Compound & Space group & Theory & Density [g/cm³] & Energy above competing phases [meV/atom] & Cohesive energy [eV/atom] \\
\hline
hexagonal Rb4Au6Se3S2 & P-62c & r2SCAN+rVV10 & 6.92 & -5 & 3.39 \\